DFT results

Task: estimate the AM05 result for AuMgRbTe$_{2}$ (Cmme) (remark: doubtful).
Answer: hole mass (harmonic mean over directions) 0.615 m_e

Task: estimate the PET-OMat-S (machine-learned potential) result for ordered Hg$_{0.2}$Zn$_{0.8}$S$_{0.6}$Se$_{0.4}$ (Imm2) (+1.2% (100) biaxial strain).
Answer: energy relative to the unstrained cell 2.311 meV/atom and mean in-plane stress, positive in tension 1.330 GPa

Q: What does GGA-PBEsol give for FeGa$_{3}$ (iron trigallide) (P4$_{2}$/mnm) (under uniaxial strain of +1.5% in the [100] direction, other dimensions fixed)?
A: The hole mass (harmonic mean over directions) is 1.277 m_e, the energy relative to the unstrained cell is 2.246 meV/atom and the uniaxial stress, positive in tension is 3.119 GPa.

Q: What does HSE give for ordered Rb$_{1.5}$K$_{0.5}$CaPb (Pm) (+1% (100) biaxial strain)?
A: The calculated band gap is 0.00 eV.

Task: estimate the PET-OMAD-S (machine-learned potential) result for In$_{7}$P$_{6}$Sb (Cm).
Answer: bulk modulus 60 GPa

Q: What does PBEsol+D3(BJ) give for CsGeSb (P6$_{3}$mc)?
A: The formation energy is -0.28 eV per atom.

Q: What does v2-sregTM give for Te$_{3}$Ti$_{2}$ (R-3) (+3% (10-10) biaxial strain)?
A: The density of states within about 0.2 eV of the Fermi level is 0.797 states/eV per atom.

Q: What does MACE-MPA-0 (machine-learned potential) give for Al$_{3}$O$_{14}$SbSi$_{2}$Sr$_{3}$ (P321) (+0.75% (0001) biaxial strain)?
A: The volume is 13.3 Å³ per atom.

Task: estimate the GGA-PBEsol result for GeI$_{4}$K$_{2}$ (I4/mmm).
Answer: volume 41.6 Å³ per atom

Task: estimate the r²SCAN result for HfMnPd (I4mm) (remark: not the ground state).
Answer: net magnetic moment 1.18 μB per atom

Q: What does HSE give for CaGaSn (P6$_{3}$/mmc) (at p = 3 GPa)?
A: The calculated band gap is 0.00 eV.

Q: What does vdW-DF2 give for GaNiO$_{6}$Si$_{2}$ (R3) (R3-type order, 100% pairs of dissimilar atoms)?
A: The density of states within about 0.4 eV of the Fermi level is 0.301 states/eV per atom, the spin polarisation near the Fermi level is -90.71 % and the largest spin moment on one atom is 1.018 μB.

Q: What does DD-r²SCANH give for cubic perovskite potassium niobate (at p = 8 GPa)?
A: The calculated band gap is 3.43 eV.

Task: estimate the DFT-LDA result for MgN$_{2}$V (R-3m) (ferromagnetic).
Answer: net magnetic moment 0.00 μB per atom

Task: estimate the HSE result for ordered Sb$_{2}$Se$_{0.5}$S$_{0.5}$ (P-3m1) (remark: doubtful: it includes the strain energy of another functional's geometry).
Answer: formation energy -0.04 eV per atom

Task: estimate the MACE-MPA-0 (machine-learned potential) result for Au$_{2}$KO$_{4}$P (I-42m).
Answer: volume 15.9 Å³ per atom

Task: estimate the GGA-PBEsol result for C$_{2}$NZr$_{6}$ (P-31m) (remark: doubtful: the cell is unstable against strain in DFT).
Answer: elastic constant C44 10.16 GPa and Poisson's ratio (Hill average) 0.367

Task: estimate the r²SCAN+D3(BJ) result for HfSn2S6 (P-31m).
Answer: density 4.872 g/cm³, mean distance to the nearest neighbour 2.563 Å, lattice constant a 6.334 Å, lattice constant c 5.966 Å and mean distance from the Sn site to its 6 nearest neighbours 2.565 Å

Task: estimate the SevenNet-0+D3(BJ) (machine-learned potential) result for C26H16Se2 (P2/c) (remark: doubtful: it relaxed to a cell whose proportions differ from the given one's by over 8%).
Answer: bulk modulus 8 GPa

Q: What does GGA-PBEsol give for AuClI$_{2}$Rb$_{4}$ (P-1) (remark: doubtful)?
A: The hole mass (harmonic mean over directions) is 2.526 m_e.

Task: estimate the DFT-LDA result for half-Heusler GePtTi (F-43m) (sheared by +3.6% between the [001] and [110] axes).
Answer: hole mass (harmonic mean over directions) 0.636 m_e

Task: estimate the r²SCAN result for Sc2CrNi9 (P4/mmm).
Answer: net magnetic moment 0.09 μB per atom

Task: estimate the GGA-PBEsol result for ZrTiO4 (I41md) (at 9 GPa).
Answer: mean electron effective mass 1.06 electron masses

Q: What does r²SCAN give for BaMg$_{2}$O$_{7}$Si$_{2}$ (C2/c) (ε_[100] = -1%, uniaxial)?
A: The energy relative to the unstrained cell is 0.312 meV/atom and the uniaxial stress, positive in tension is -0.770 GPa.